Computed values

Q: What does r2SCAN meta-GGA give for B at the Σ5 (310)[001] symmetric tilt grain boundary in bcc W (one solute atom per 0.79 nm²) (remark: only its sign was checked against measurements)?
A: The Rice-Wang strengthening energy per solute atom (positive = strengthening, negative = embrittling), solute in its most stable site on either fracture surface is 0.40 eV and the W_sep(segregated) − W_sep(clean), solute at the lowest-energy site on either fracture surface is 0.08 J m⁻².

Task: estimate the HSE06 hybrid DFT result for substitutional Ta on the In site (Ta_In) in cubic indium oxide (most stable geometry for each charge state) (remark: not checked against measurements).
Answer: change in charged-state formation energy at EF = VBM, q = +2, hydrostatic ΔV/V = -1.5% -29 meV, change in charged-state formation energy at EF = VBM, q = +2, hydrostatic ΔV/V = +1.5% 28 meV, E_f(ε) − E_f(0) for charge state q = +2 with EF at the VBM, biaxial strain ε = -2% in the (001) plane, most favorable orientation 15 meV, E_f(ε) − E_f(0) for charge state q = +2 with EF at the VBM, biaxial strain ε = +2% in the (001) plane, most favorable orientation 82 meV, E_form(ε = -1%) − E_form(ε = 0), uniaxial σ ∥ [110], q = +2, EF = EV, lowest-energy orientation 1 meV and E_form(ε = +1%) − E_form(ε = 0), uniaxial σ ∥ [110], q = +2, EF = EV, lowest-energy orientation 9 meV